NaErO2 [C2/c, No. 15], Mg_Na center, 4e Wyckoff site, (x, y, z) = (0, 0.82, 0.25)
functional: r²SCAN with HSE06 band edges
remark: further charges may be stable; 4f levels left out
charge-state transition level (0/+) referenced to the VBM: 5.35 eV
charge-state transition level (0/+) under the CBM: 0.52 eV

Ag5BiO4 [P21/c], (10-1) surface, ending in half a plane of Ag over O, O, Ag2Bi, Ag2O4, Ag2Bi, O, O, 4 Ag and O, from the bulk band edges
functional: HSE
E_vac − E_CBM: 3.0 eV

CuZn3InS5 [P1, No. 1], V_Zn center, Wyckoff site 1a, (x, y, z) = (0.99, 0.4, 0.79), atomic chemical potentials minimizing the defect formation energy
functional: r²SCAN with HSE06 band edges
remark: further charges may be stable
midgap formation energy: 0.71 eV

L21 Ni2MnSb
functional: r²SCAN
saturation magnetisation μ_0M_s: 0.92 T
electron spin polarisation at ε_F: -20 %
expt.: saturation moment per atom = 0.88 μB (L2_1)

TiSeS [P6_3mc, No. 186]
functional: r²SCAN+rVV10
formation energy from the elements: -1.4 eV per atom

BeO, N migration by the interstitial mechanism, wurtzite, charge -1
functional: HSE
remark: this method missed its lab check
barrier to long-range migration in 3D: 1.89 eV

NiPt3Te8 [C2/m, No. 12]
functional: r²SCAN+rVV10
calculated bandgap in the monolayer limit: 0.30 eV
calculated minimum direct band gap of the monolayer: 0.84 eV
calculated SOC-included band gap E_g of the monolayer: 0.00 eV

Sr2GaSiP [P2_1/m, No. 11], C_P center
functional: HSE
charge-state transition level (-/0) referenced to the VBM: 0.27 eV
charge-state transition level (-/0) under the CBM: 0.18 eV

monoclinic Pt3Si(110), Pt2Si-terminated, with Pt beneath
functional: r²SCAN
outward relaxation of surface Pt atoms relative to the slab center: -0.12 Å
outward relaxation of surface Si atoms relative to the slab center: -0.09 Å

La6Ge2Te3Se(100) [C2/m, No. 12], La-terminated, with LaGeTe beneath
functional: r²SCAN+rVV10
mean in-plane tensile surface stress: 0.8 N/m

B6P [R-3m, No. 166], O_P center, growth conditions giving the lowest defect formation energy
functional: r²SCAN with HSE06 band edges
defect formation energy of the +1 charge state for E_F at the valence band edge: 2.58 eV
defect formation energy of the 0 charge state for E_F at the valence band edge: 3.04 eV
defect formation energy of the -1 charge state for E_F at the valence band edge: 5.28 eV

LaSc0.25Pd0.75O3 [Pnma, No. 62], chemically disordered alloy
functional: r²SCAN
formation energy from the elements: -2.6 eV per atom

wurtzite-stannite Cu2MgSiSe4, V_Se center, Wyckoff site 2a, (x, y, z) = (0, 0.35, 0.89), atomic chemical potentials minimizing the defect formation energy
functional: r²SCAN with HSE06 band edges
remark: further charges may be stable
midgap formation energy: 2.29 eV

YAu2Si2(101) [I4/mmm, No. 139], terminated by half a plane of Y, with Au beneath
functional: r²SCAN
γ_surf: 1.1 J m⁻²

BaMg2Sb2 [P-3m1, No. 164], K_Ba center
functional: HSE
charge-state transition level (-/0) referenced to the VBM: 0.03 eV
charge-state transition level (-/0) under the CBM: 1.33 eV

EuAu2Si2 [I4/mmm], (001) surface, ending in half a plane of Au over Si
functional: r²SCAN
on-site magnetic moment μ of the outermost Eu atoms: 6.72 Bohr magnetons

La6MoO12 [R-3, No. 148], V_O center, 18f site at (0.04, 0.18, 0.89)
functional: r²SCAN with HSE06 band edges
remark: further charges may be stable
unpaired electron count at charge +2: 0.00
unpaired electron count at charge +1: 1

Zn4Se3S [R3m, No. 160], Ni_Zn center, Wyckoff site 3a, x = 0, y = 0, z = 0.25
functional: r²SCAN with HSE06 band edges
emission linewidth at 300 K for hole capture by the -1 charge state: 0.25 eV

Sr2Zn2As3 [C2/m, No. 12], V_As center, site multiplicity 4, Wyckoff letter i, coordinates 0.43, 0, 0.38
functional: r²SCAN with HSE06 band edges
zero-phonon line (ZPL) for hole capture at q = 0: 0.48 eV
relaxation energy for hole capture in charge state 0: 0.46 eV

zincblende CdSe(110) [F-43m, No. 216], CdSe-terminated, with CdSe beneath, from the bulk band edges
functional: HSE
E_vac − E_CBM: 4.7 eV
expt.: CdSe (wurtzite, P63mc): electron affinity = 4.95 eV (300 K)

InSiTe3 [P-31m], interstitial H
functional: DD-RSH-CAM
charge-state transition level (-/+) referenced to the VBM: 0.87 eV
charge-state transition level (-/+) under the CBM: 0.17 eV

CuGaTe2(10-11) [R3m, No. 160], Te-terminated, with Ga beneath and, on the other side, Cu-terminated, with Te beneath
functional: r²SCAN+rVV10
mean surface energy γ: 0.55 J m⁻²
directionally averaged mean tensile surface stress f: 0.7 N/m

Zn2OS [I-42d], interstitial S
functional: r²SCAN with HSE06 band edges
unpaired electron count at charge +2: 0.00
unpaired electron count at charge +1: 1
unpaired electron count at charge 0: 0.00

neighborite (NaMgF3), (010)-oriented surface, NaF-terminated, with F beneath, from the bulk band edges
functional: HSE
E_vac − E_CBM: -0.2 eV

MgO, N_O–F_O center
functional: HSE
remark: F_O–N_O(+4) may not be converged
charge-state transition level (2+/4+) referenced to the VBM: 0.08 eV
charge-state transition level (2+/4+) under the CBM: 6.46 eV

hexagonal La2O3 [P-3m1, No. 164], Al_La–Al_La center
functional: HSE
total magnetization for charge state q = 0: 0 Bohr magnetons

Y5GaS9(001) [P-1, No. 2], terminated by 2 S, with Y beneath and, on the other side, S-terminated, with S and Y beneath
functional: r²SCAN+rVV10
mean surface energy γ: 0.66 J m⁻²
position of filled surface states above the valence band edge: 0.31 eV
directionally averaged mean tensile surface stress f: 0.3 N/m

Hf2NbSb(100) [P4/mmm, No. 123], terminated by half a plane of NbSb, with 2 Hf beneath
functional: r²SCAN
mean in-plane tensile surface stress: 1.5 N/m

alpha-quartz GeO2 [P3121], F on O's site next to a vacancy of Ge
functional: PBE0
remark: F_O–v_Ge(+1) can rearrange into a lower defect; F_O–v_Ge can rearrange into a lower defect
charge-state transition level (0/+) referenced to the VBM: 3.17 eV

cubic Y2O3, Ho_Y center, Wyckoff position 24d at (0.28, 0, 0.25), chemical potential limit that minimizes the defect formation energy
functional: r²SCAN with HSE06 band edges
remark: further charges may be stable
midgap formation energy: 0.10 eV

BN [F-43m], C on B's site next to O on N's site
functional: r²SCAN
ΔE relative to the closest pair (lowest found, q = +2, d = 2.99 Å): -0.89 eV

Mg2ZnSb2 [P3m1], (01-11) surface, ending in Sb over Mg, from the bulk band edges
functional: HSE
E_vac − E_CBM: 4.4 eV